DFT results

With r2SCAN meta-GGA, we obtain for intermetallic BaZn2Sn2 (space group P4/nmm, #129) a plasma energy of 4.67 eV, an rms electron group velocity at E_F of 9.58 ×10⁵ m/s, a figure of merit ρ_0λ of 24.1 ×10⁻¹⁶ Ω m², a smallest principal plasma frequency of 1.92 eV, a highest plasma frequency ω_p in any direction of 5.56 eV and a ρ_0λ along the best axis of 17.8 ×10⁻¹⁶ Ω m².
Calculations on LaZnAl3 (space group I-4m2) with r2SCAN meta-GGA yield a plasma energy of 3.49 eV, an rms electron group velocity at E_F of 6.07 ×10⁵ m/s, a figure of merit ρ_0λ of 26.2 ×10⁻¹⁶ Ω m², a smallest principal plasma frequency of 3.17 eV, a highest plasma frequency ω_p in any direction of 3.63 eV and a ρ_0λ along the best axis of 25.1 ×10⁻¹⁶ Ω m².